According to PBEsol ΔSCF on HSE06 geometries, a Si atom (bonded to 1 H at 1.53 Å, 1 O at 1.64 Å and 2 Si at 2.35 to 2.38 Å; 2.2 Å from the defect's centre; 1.0 Å into the Si from the interface) at a regular Si-Si bond with added F (charge 0; spin moment 1 μB; 0.9 Å into the Si from the interface) in a stack of Si4O5N2 on Si(001) (remark: atoms' shifts narrowly missed their lab check; one small model of the interface; a bond of the stack has broken; the frozen core made Si's shifts 12% too large in test molecules) has an initial-state part of the Si 2p shift (relative to the same atom without the defect) of -0.29 eV and a final-state (screening) part of the Si 2p shift (relative to the same atom without the defect) of 0.09 eV.